Calculated properties

ScZr<sub>2</sub>Sn (Cmcm, No. 63) by r²SCAN => reflectance (450 nm) 49 %, reflectance (550 nm) 51 %, reflectance (633 nm) 56 %, reflectance (650 nm) 55 %